Computed values

3C-silicon carbide in F-43m, no. 216, Bi-for-Si substitution, +1 charge state, 1 × 10²⁰ defects per cm³, excluding phonon scattering by free carriers by PBEsol (partly with r²SCAN force constants) + T-matrix and Boltzmann transport (remark: the same calculation in r2SCAN missed its lab check on dopants that give free carriers; the defect's scattering is probably a little low; from a small supercell, whose images affect the defect strongly) -> lattice thermal conductivity κL at room temperature including only the force-constant perturbation of the defect 341 W m⁻¹ K⁻¹